Simulation summary

C15 ZrV$_2$ (Fd-3m), hafnium-on-zirconium substitution, 12.5% Hf
functional: r2SCAN+SOC
density of states within about 0.4 eV of the Fermi level: 1.789 states/eV per atom

Sc$_5$Cl$_8$ (scandium chloride) (C2/m), two-dimensional crystal, 1 layer
functional: PBE+D3(BJ)
work function: 3.51 eV